DFT results

tetragonal GaAlP2 (P-4m2, no. 115); r2SCAN; aa component of the lattice thermal conductivity tensor at 300 K (BTE with r2SCAN force constants) 57.28 W/(m·K); lattice thermal conductivity along the b axis at 300 K (BTE, r2SCAN) 57.28 W/(m·K); κL along c at 300 K (r2SCAN-BTE) 43.36 W/(m·K); mean free path above which phonons carry half of the heat at 300 K (Boltzmann transport, r²SCAN) 326.4 nm; directionally averaged lattice thermal conductivity κl at 300 K for a monoisotopic composition (Peierls–Boltzmann equation, r2SCAN) 54.12 W/(m·K); 4ph scattering rate Γ_4ph normalised by the total rate for heat-carrying modes at 300 K (BTE with r2SCAN force constants) 5.7 %
tetragonal BiIn4Te3 (I4/mmm, no. 139); r2SCAN+rVV10, from the Fermi surface; mean intraband plasma frequency 6.06 eV
monoclinic Ba2Ag3InSn4 (C2, no. 5); r2SCAN; theoretical electronic band gap 0.00 eV
triclinic PdTeI2 (P-1, no. 2); HSE06; theoretical direct band gap 1.13 eV
hexagonal WRh3 (P6_3/mmc, no. 194); Eliashberg theory (on r2SCAN's linear response, with PBEsol's spin-orbit correction); λ⟨ω²⟩ (r2SCAN, with any SOC correction) 208 meV²; Allen–Dynes logarithmic average frequency 20.9 meV
hexagonal Ti2Co12P7(20-21) surface (P-6, no. 174); r2SCAN; surface energy σ 2.05 J/m²
monoclinic KBaW3O10 (C2/m, no. 12), nonmagnetic calculation; r2SCAN+rVV10; ΔEf -2.52 eV/atom
orthorhombic Hf4CdZn (Cmmm, no. 65); r2SCAN; elastic shear modulus 57 GPa; elastic modulus 146 GPa
tetragonal Ba4LaO5(101) surface (I4/m, no. 87); r2SCAN; work function 2.34 eV
InAl2As3 (Cc); r2SCAN+rVV10; elastic shear modulus 39 GPa; elastic modulus 98 GPa
hollandite-type MnO2(110) surface; r2SCAN+U; ionisation energy 7.64 eV
SrZnPF (P4/nmm); r2SCAN; density 4.64 g/cc; formation energy with respect to competing phases -8 meV atom⁻¹; cohesion energy 4.00 eV/atom
Mn3Pt (P63/mmc), (30-31) surface; r2SCAN; surface energy σ 1.68 J/m²
TiTa2C2 (C2/c); the Boltzmann equation for a metal (on r2SCAN's electron-phonon coupling, with PBEsol's spin-orbit correction); electron MFP at 300 K (r²SCAN, incl. SOC correction if any) 3.5 nm; resistivity due to electron-phonon scattering at 300 K 51.16 uOhm cm; electrical resistivity of a square nanowire 8 nm wide at 300 K (r2SCAN, with any SOC correction) 63.7 uOhm cm; r2SCAN Drude scattering time τ of electrons at 300 K, including any SOC correction 8.6 fs; ρ_max/ρ_min over directions (r2SCAN, SOC-corrected where applicable) 2.93; phonon-limited resistivity at 300 K along the most conductive direction (r2SCAN, with any spin-orbit correction) 29.01 uOhm cm
orthorhombic K2Te3 (Pnma, no. 62); strained cells' levels (r2SCAN, without spin-orbit coupling); valence-band deformation potential 0.9 eV
cubic Ag3TaS4 (P-43m, no. 215); AMSET without the carriers' screening of phonons (r2SCAN's bands fitted to HSE06's, with spin-orbit coupling); POP share of the total electron scattering rate at 600 K (pure crystal) 84 %; n-type power factor anisotropy at 600 K (AMSET, best-axis peak over worst-axis value at the same doping) 1.0; maximum n-type power factor along the best axis at 600 K (AMSET) 5.7 μW/(cm K²); electrical conductivity at an electron concentration of 10¹⁹ cm⁻³ and 600 K (AMSET) 22 S/cm; μn from AMSET at 600 K and 10¹⁹ electrons/cm³ 14 cm² V⁻¹ s⁻¹